First-principles data

| Formula | Space group | Case | Theory | Remark | a_iso(¹⁷O) [MHz] | ¹⁷O anisotropic HFCC A_aniso (A∥ = A_iso + 2A_aniso) [MHz] |
|---|---|---|---|---|---|---|
| HfO2 | Pca2_1, #29 | aluminum–scandium complex (AlHf–ScHf), charge -1, spin 1/2, about C1 symmetry, nucleus: O with 1 Sc at 2.04 Å and 2 Hf at 2.09 to 2.15 Å, 2.81 Å from the atom with the most spin | r²SCAN on HSE06 geometries | this charge is never the stable one; the electron may be partly the host's own; in a test radical the isotropic part was over 25% off the all-electron value | -9.93 | -7.48 |